Compound	Symmetry	Case	Theory	Result
ZnMg2O3	P-6m2, hexagonal	+1.2% uniaxial strain along [1-100]	DFT (PBE)	static ε_r 10.0
Cs2AgSbBr6 double perovskite	Fm-3m	-	DFT-LDA	calculated smallest valence-to-conduction band gap at the same k-point 1.802 eV